| crystal | symmetry | case | method | result | experiment |
|---|---|---|---|---|---|
| CaCo2Si2 | I4/mmm, #139 | - | DFT-r2SCAN | ΔEf -0.55 eV per atom | - |
| Ba2LaBiO6 | C2/m, #12 | - | DFT-HSE06 | calculated direct band gap 3.79 eV | optical gap 1.77 eV (monoclinic double perovskite, powder, diffuse reflectance) |
| Cs2PdC2 | P-3m1, #164 | - | DFT-r2SCAN | magnetic moment 0.00 μB per atom | - |
| Li2SnN2 | P-3m1, #164 | - | DFT-r2SCAN | volume 10.0 A^3/atom | - |
| Sr4HfO6 | R-3c | (11-20) surface | DFT-r2SCAN | IP 4.08 eV | - |
| lithium niobite (LiNbO2) | - | - | DFT-HSE06 | κ_lat (a axis, 300 K, HSE06 BTE) 24.09 W/mK; lattice thermal conductivity along the b axis at 300 K from the Boltzmann transport equation with HSE06 24.09 W/mK; phonon thermal conductivity along c at 300 K from Boltzmann transport calculations with the HSE06 hybrid functional 4.68 W/mK; phonon mean free path at which the normalized cumulative κL reaches 0.5 (BTE with HSE06, T = 300 K) 19.7 nm; average lattice thermal conductivity without isotope scattering at 300 K from the Boltzmann transport equation using HSE06 17.84 W/mK; relative contribution of four-phonon processes to the scattering of heat-carrying modes at 300 K, from the Boltzmann transport equation with HSE06 17.2 % | - |
| SiSe (silicon monoselenide) | Cmc21, #36 | - | DFT-HSE06 | calculated direct band gap 1.06 eV | - |
| Sc4MgIn3(221) slab | Pmma, #51 | - | DFT-r2SCAN | electron work function 3.85 eV | - |